DFT results

Crystal, System, Method, Remark, Result
gaseous ZnH(vinyl), name: hydrido(vinyl)zinc, r2SCAN-D4//ωB97X-D3(BJ), not checked against measurements, first vertical ionization energy 9.69 eV; IE_ad 9.01 eV
the reaction Si3H8* + Cl* → SiH3SiH2SiH2* + HCl* on Si-terminated tetragonal WSi2(112), -, rev-vdW-DF2, this method missed its lab check, Ea relative to separately adsorbed reactants 1.41 eV